Calculated properties

When tetragonal BaHf2W2S6 in P4/mmm is calculated with PET-OMAD-S (machine-learned potential), the C44 is 48.82 GPa.
We ran PET-OMat-S (machine-learned potential) on rhombohedral RuCu3 in R-3m and found that its C44 is 58.89 GPa, its Poisson's ratio ν_H in the Hill approximation is 0.321, its longitudinal sound velocity v_l (polycrystalline) is 5.189 km s⁻¹, its transverse elastic wave velocity in the polycrystal is 2.665 km s⁻¹ and its Debye temperature (elastic) is 382.9 K.
We ran PET-OMAD-S (machine-learned potential) on La2AgZnSb4 in P-4m2 and found that its C44 is 26.44 GPa, its Poisson's ratio ν_H in the Hill approximation is 0.315, its longitudinal sound velocity v_l (polycrystalline) is 3.571 km s⁻¹, its transverse elastic wave velocity in the polycrystal is 1.858 km s⁻¹ and its Debye temperature (elastic) is 211.1 K.
When ZrMoN2 in P-3m1 is calculated with PET-OMat-S (machine-learned potential), the C44 is 187.3 GPa.
When hexagonal K3P in P63/mmc is calculated with PET-OMAD-S+D3(BJ) (machine-learned potential), the C44 is 6.40 GPa, the Poisson's ratio ν_H in the Hill approximation is 0.272, the longitudinal sound velocity v_l (polycrystalline) is 3.898 km s⁻¹, the transverse elastic wave velocity in the polycrystal is 2.183 km s⁻¹ and the Debye temperature (elastic) is 229.0 K.
We ran PET-MAD-S 1.6 (machine-learned potential) on rhombohedral Pb2CGe in R3m and found that its C44 is 22.93 GPa.
When rhombohedral Mg6SSe5 in R3 is calculated with SevenNet-l3i5 (machine-learned potential), the C44 is 16.15 GPa, the Poisson's ratio ν_H in the Hill approximation is 0.331, the longitudinal sound velocity v_l (polycrystalline) is 4.816 km s⁻¹, the transverse elastic wave velocity in the polycrystal is 2.422 km s⁻¹ and the Debye temperature (elastic) is 271.9 K.
When rock-salt TiN in Fm-3m is calculated with GGA-PBEsol, the C44 is 171.0 GPa. As measured, TiN (Fm-3m) has a C44 of 163 GPa (cubic).